## CoPd (R-3m), at 9 GPa
PBEsol results
net spin moment: 1.07 Bohr magnetons per atom
measured: CoPd (Fm-3m) at ambient pressure: saturation moment per atom = 1.16 μB (extrapolated to 0 K and infinite field, magnetic induction)

## LiTiCoSn (F-43m), with the lattice vectors of LiTiRhSn
DD-r2SCANH results
net spin moment: 0.00 Bohr magnetons per atom

## Ca2MnO3 (Immm)
r2SCAN+rVV10 results
net spin moment: 0.00 Bohr magnetons per atom

## Hf5CrN6 (C2/m)
PBEsol+SOC results
remark: not the ground state
net spin moment: 0.00 Bohr magnetons per atom

## Heusler MnCo2Ge, -1.6% biaxial strain parallel to (001)
HSE06 results
net spin moment: 1.32 Bohr magnetons per atom
measured: unstrained MnCo2Ge (L21, Fm-3m): saturation moment per atom = 1.28 μB (spontaneous magnetisation at 4.2 or 5 K)

## Ge8H24N6NiO4 (P-1)
MN15-L results
net spin moment: 0.05 Bohr magnetons per atom

## RaSrCaFeS6 (F-43m)
r2SCAN results
net spin moment: 0.36 Bohr magnetons per atom

## CaNiO2 (P4/mmm)
HSE06 results
net spin moment: 0.00 Bohr magnetons per atom

## Sc3FeO6 (Cmc2_1)
PBEsol results
remark: not the ground state
net spin moment: 0.50 Bohr magnetons per atom

## LaNiCoSn2 (P4/nmm)
r2SCAN+rVV10 results
net spin moment: 0.20 Bohr magnetons per atom

## Fe2RuNi2Cu (C2), spins parallel
LDA results
net spin moment: 0.66 Bohr magnetons per atom

## Ca2YRuO6 (C2/m), with the lattice vectors of Ca2ScRuO6
PBEsol results
net spin moment: 0.30 Bohr magnetons per atom

## Mo4Rh8Co3Ni (Cm), +2% biaxial strain parallel to (010)
optB88-vdW results
net spin moment: 0.11 Bohr magnetons per atom

## HfMnIr (Imma)
PBEsol results
net spin moment: 0.00 Bohr magnetons per atom

## Fe2AgGa3 (P4/mmm), ferromagnetic (110) planes stacked antiferromagnetically
PBEsol+SOC results
net spin moment: 0.00 Bohr magnetons per atom

## Fe6BSi2 (P-62m), +3% biaxial strain parallel to (0001)
WC results
net spin moment: 1.34 Bohr magnetons per atom

## CrVZrN3 (P3m1), +1.5% biaxial strain in the (0001) plane, other dimensions held
LDA results
net spin moment: 0.33 Bohr magnetons per atom

## NbFe2Co8 (C2/m)
HSE06 results
net spin moment: 1.81 Bohr magnetons per atom

## LiMnAs (P4/nmm)
revTPSS results
remark: not the ground state
net spin moment: 0.98 Bohr magnetons per atom

## V2Sn2S7Se (P3m1), at 1 GPa
HISS results
net spin moment: 0.18 Bohr magnetons per atom

## HgPbMn2Te4 (C2/m)
HSE06 results
net spin moment: 1.20 Bohr magnetons per atom

## Fe5Co6Ga (Cmmm), +1.5% shear strain between [001] and [010]
HSEsol results
net spin moment: 2.08 Bohr magnetons per atom

## NiO (R-3m), +1.5% strain along the [1-100] axis, no transverse cell relaxation
PBEsol+U results
net spin moment: 0.00 Bohr magnetons per atom

## Hf4MnFe3 (P4/mmm), at 2 GPa
revTPSS results
net spin moment: 0.04 Bohr magnetons per atom

## Pt2Cu2Mn (R-3m)
r2SCAN+rVV10 results
remark: not the ground state
net spin moment: 0.80 Bohr magnetons per atom

## rhodochrosite (MnCO3) (R-3c), -2% uniaxial strain along [0001]
LDA results
net spin moment: 0.00 Bohr magnetons per atom

## MnFe2PdPt2 (P4mm), with the lattice vectors of MnFe2PdNi2
HSEsol results
net spin moment: 2.01 Bohr magnetons per atom

## Ru4IrCoSi2 (P-4m2)
v2-sregTM results
net spin moment: 0.22 Bohr magnetons per atom

## CuMoO4 (C2/c)
r2SCAN+rVV10 results
net spin moment: 0.17 Bohr magnetons per atom

## Sc2FeIr (P4/mmm)
PBEsol results
net spin moment: 0.13 Bohr magnetons per atom

## V2SnO6 (P-31m), spins ferromagnetic
TM results
net spin moment: 0.22 Bohr magnetons per atom

## CsUZrTe5 (Pmma), shear strain of +0.75% between the [001] and [010] directions
HSE06 results
remark: doubtful
net spin moment: 0.23 Bohr magnetons per atom